Simulation summary

Formula & Functional & Remark & Result \\
\hline
gas-phase reaction Ta2Br10 → 2 TaBr5 & rev-vdW-DF2//PBE0-D3(BJ) & not checked against measurements & dissociation enthalpy at 298 K 43.1 kJ/mol \\
the gas-phase reaction [B(NH2)3]2 → 2 B(NH2)3 & CCSD(T)//PBE0-D3(BJ) & not checked against measurements; the dimer is a loose pair & dissociation enthalpy at 298 K 15.4 kJ/mol \\
gas-phase reaction [B(NHMe)3]2 → 2 B(NHMe)3 & r²SCAN-D4//PBE0-D3(BJ) & not checked against measurements; the dimer is a loose pair & dissociation enthalpy at 298 K 17.2 kJ/mol \\
gas-phase reaction [Cd(OMe)2]2 → 2 Cd(OMe)2 & ωB97M-V//PBE0-D3(BJ) & not checked against measurements & dissociation enthalpy at 298 K 156.0 kJ/mol; Gibbs energy of reaction at 298 K and 1 bar 109 kJ/mol; Gibbs energy of reaction at 500 K and 1 bar 72 kJ/mol; Gibbs energy of reaction at 700 K and 1 bar 37 kJ/mol \\
the gas-phase reaction [ZrMe4]2 → 2 ZrMe4 & r²SCAN-D4//PBE0-D3(BJ) & not checked against measurements & dissociation enthalpy at 298 K 36.8 kJ/mol \\
the gas-phase reaction [AlCl2(NEt2)]2 → 2 AlCl2(NEt2) & PBE0-D3(BJ) & not checked against measurements & dissociation enthalpy at 298 K 280.4 kJ/mol; reaction entropy at 298 K and 1 bar 242 J/(mol K) \\
the gas-phase reaction Al2H2(CH3)4 → 2 AlH(CH3)2 & rev-vdW-DF2//PBE0-D3(BJ) & not checked against measurements & dissociation enthalpy at 298 K 136.5 kJ/mol \\
gas-phase reaction [CuBr]2 → 2 CuBr & ωB97M-V//PBE0-D3(BJ) & not checked against measurements & dissociation enthalpy at 298 K 214.4 kJ/mol; Gibbs energy of reaction at 298 K and 1 bar 172 kJ/mol; Gibbs energy of reaction at 500 K and 1 bar 143 kJ/mol; Gibbs energy of reaction at 700 K and 1 bar 114 kJ/mol \\
gas-phase reaction [GeCl2]2 → 2 GeCl2 & ωB97M-V//PBE0-D3(BJ) & not checked against measurements & dissociation enthalpy at 298 K 71.5 kJ/mol; Gibbs energy of reaction at 298 K and 1 bar 23 kJ/mol; Gibbs energy of reaction at 500 K and 1 bar -12 kJ/mol; Gibbs energy of reaction at 700 K and 1 bar -46 kJ/mol \\
the gas-phase reaction [BH2(vinyl)]2 → 2 BH2(vinyl) & PBE0-D3(BJ) & not checked against measurements & dissociation enthalpy at 298 K 142.9 kJ/mol; reaction entropy at 298 K and 1 bar 184 J/(mol K) \\
gas-phase reaction [GaMe2(OiPr)]2 → 2 GaMe2(OiPr) & ωB97M(2)//PBE0-D3(BJ) & not checked against measurements & dissociation enthalpy at 298 K 193.5 kJ/mol \\
gas-phase reaction [GaMe2(OMe)]2 → 2 GaMe2(OMe) & ωB97M-V//PBE0-D3(BJ) & not checked against measurements & dissociation enthalpy at 298 K 186.2 kJ/mol; Gibbs energy of reaction at 298 K and 1 bar 125 kJ/mol; Gibbs energy of reaction at 500 K and 1 bar 84 kJ/mol; Gibbs energy of reaction at 700 K and 1 bar 44 kJ/mol \\
gas-phase reaction [Ba(NEt2)2]2 → 2 Ba(NEt2)2 & PBE0-D3(BJ) & not checked against measurements & dissociation enthalpy at 298 K 190.4 kJ/mol; reaction entropy at 298 K and 1 bar 232 J/(mol K) \\
the gas-phase reaction [Nb(OEt)5]2 → 2 Nb(OEt)5 & r²SCAN-D4//PBE0-D3(BJ) & not checked against measurements & dissociation enthalpy at 298 K 135.5 kJ/mol \\
gas-phase reaction Ti2Cl8 → 2 TiCl4 & ωB97M-V//PBE0-D3(BJ) & not checked against measurements & dissociation enthalpy at 298 K 11.5 kJ/mol \\
the gas-phase reaction [SrH2]2 → 2 SrH2 & ωB97M-V//PBE0-D3(BJ) & not checked against measurements & dissociation enthalpy at 298 K 232.8 kJ/mol; Gibbs energy of reaction at 298 K and 1 bar 186 kJ/mol; Gibbs energy of reaction at 500 K and 1 bar 155 kJ/mol; Gibbs energy of reaction at 700 K and 1 bar 124 kJ/mol \\
gas-phase reaction [NbF5]2 → 2 NbF5 & r²SCAN-D4//PBE0-D3(BJ) & not checked against measurements & dissociation enthalpy at 298 K 86.5 kJ/mol \\
gas-phase reaction [WMe5]2 → 2 WMe5 & CCSD(T)//PBE0-D3(BJ) & not checked against measurements & dissociation enthalpy at 298 K 63.3 kJ/mol \\
gas-phase reaction [LiCl]2 → 2 LiCl & ωB97M-V//PBE0-D3(BJ) & - & dissociation enthalpy at 298 K 208.8 kJ/mol; Gibbs energy of reaction at 298 K and 1 bar 169 kJ/mol; Gibbs energy of reaction at 500 K and 1 bar 142 kJ/mol; Gibbs energy of reaction at 700 K and 1 bar 116 kJ/mol \\
gas-phase reaction [ZnCl(NEt2)]2 → 2 ZnCl(NEt2) & CCSD(T)//PBE0-D3(BJ) & not checked against measurements & dissociation enthalpy at 298 K 194.0 kJ/mol \\
gas-phase reaction [InCl2(SH)]2 → 2 InCl2(SH) & ωB97M-V//PBE0-D3(BJ) & not checked against measurements & dissociation enthalpy at 298 K 140.0 kJ/mol; Gibbs energy of reaction at 298 K and 1 bar 80 kJ/mol; Gibbs energy of reaction at 500 K and 1 bar 36 kJ/mol; Gibbs energy of reaction at 700 K and 1 bar -8 kJ/mol \\
gas-phase reaction [Mg(iBu)2]2 → 2 Mg(iBu)2 & ωB97M-V//PBE0-D3(BJ) & not checked against measurements & dissociation enthalpy at 298 K 105.1 kJ/mol; Gibbs energy of reaction at 298 K and 1 bar 46 kJ/mol; Gibbs energy of reaction at 500 K and 1 bar 5 kJ/mol; Gibbs energy of reaction at 700 K and 1 bar -35 kJ/mol \\
gas-phase reaction [ScMe3]2 → 2 ScMe3 & ωB97M(2)//PBE0-D3(BJ) & not checked against measurements & dissociation enthalpy at 298 K 224.4 kJ/mol \\
gas-phase reaction [Ti(SMe)4]2 → 2 Ti(SMe)4 & r²SCAN-D4//PBE0-D3(BJ) & not checked against measurements & dissociation enthalpy at 298 K 113.7 kJ/mol \\
the gas-phase reaction [CaI2]2 → 2 CaI2 & ωB97M-V//PBE0-D3(BJ) & not checked against measurements & dissociation enthalpy at 298 K 193.3 kJ/mol; Gibbs energy of reaction at 298 K and 1 bar 146 kJ/mol; Gibbs energy of reaction at 500 K and 1 bar 113 kJ/mol; Gibbs energy of reaction at 700 K and 1 bar 80 kJ/mol \\
the gas-phase reaction [SiCl2]2 → 2 SiCl2 & ωB97M(2)//PBE0-D3(BJ) & not checked against measurements & dissociation enthalpy at 298 K 83.2 kJ/mol \\
gas-phase reaction [Ga(NEt2)3]2 → 2 Ga(NEt2)3 & r²SCAN-D4//PBE0-D3(BJ) & not checked against measurements & dissociation enthalpy at 298 K 140.1 kJ/mol \\
gas-phase reaction Mo2O2Cl6 → 2 MoOCl3 & ωB97M(2)//PBE0-D3(BJ) & not checked against measurements; a ground state's spin is unsure & dissociation enthalpy at 298 K 127.1 kJ/mol \\
the gas-phase reaction [AlH2(NH2)]2 → 2 AlH2(NH2) & r²SCAN-D4//PBE0-D3(BJ) & not checked against measurements & dissociation enthalpy at 298 K 241.4 kJ/mol \\
gas-phase reaction [ZrBr4]2 → 2 ZrBr4 & CCSD(T)//PBE0-D3(BJ) & not checked against measurements & dissociation enthalpy at 298 K 37.6 kJ/mol \\
gas-phase reaction Ru3(CO)12 → 3 Ru(CO)4 & ωB97M-V//PBE0-D3(BJ) & not checked against measurements & dissociation enthalpy at 298 K 371.0 kJ/mol \\
gas-phase reaction [WOF4]2 → 2 WOF4 & ωB97M(2)//PBE0-D3(BJ) & not checked against measurements & dissociation enthalpy at 298 K 70.3 kJ/mol \\